First-principles data

Task: estimate the transition-state theory on r2SCAN+rVV10 result for the reaction [C2H2N3]H* + HfCp(NMe2)3 → [C2H2N3]Hf(C5H5)(NMe2)2* + HNMe2 (HfCp(NMe2)3 = (cyclopentadienyl)tris(dimethylamido)hafnium) at a full inhibitor layer of 1,2,4-triazole (bound by triazole → C2H3N3*; 3.8 per nm²) on Ru (0001), bare (A = 1.57 nm², P = 10 Pa) (remark: not checked against measurements; with estimated vibrations).
Answer: log10 of the net rate per site in s⁻¹, ignoring competing reactions (150 °C) -14.9, log10 of the net rate per site in s⁻¹, ignoring competing reactions (250 °C) -13.4 and log10 of the net rate per site in s⁻¹, ignoring competing reactions (350 °C) -12.3

Task: estimate the DFT (r2SCAN) result for interstitial F at the coincidence interface of RuAl(110) with Si-terminated 3C-SiC(111) (one solute atom per 1.64 nm², matched at 13:20 surface cells, rotated by 16.1°, SiC strained by 0.8% and -1.3%) (remark: this method missed its lab check; an idealized interface, with no sites tried inside the SiC; the host has moments that may be an artifact).
Answer: Rice-Wang change in the work of separation per solute atom (negative if embrittling) (solute on the RuAl fracture surface) -1.30 eV and change in the work of separation per area (solute on the RuAl fracture surface) -0.13 J/m²

Q: What does HSE06 (relaxed in HSE06) give for interstitial O in amorphous In-Zn-O with an In/Zn atomic ratio of 1/1 (site whose q = 0 optimized structure is a peroxide, cation distances 2.12 Å (Zn) and 2.19 Å (In) for one O, 2.25, 2.34 and 2.55 Å (all In) for the other, n-type limit with E_F at the CBM, ½O2 reservoir) (remark: a learned potential made the glass; not checked against measurements, and a related check on crystals missed; one site in one model; includes a lasting rearrangement of the glass)?
A: The formation energy (charge -1) is 0.77 eV and the formation energy (charge -2) is -0.15 eV.

Task: estimate the DFT-PBEsol result for α-PbO2-type TiO2 co-doped with 1 La on Ti sites and 1 Cl on O sites in 8 formula units (stress-free, lowest-energy arrangement identified) (remark: the same calculation in r2SCAN+rVV10 missed its lab check; the α-PbO2-type cell is partly reconstructed; these methods wrongly put other TiO2 phases below rutile; the α-PbO2-type cell's phonons weren't tested).
Answer: energy relative to the rutile phase 18.7 meV per formula unit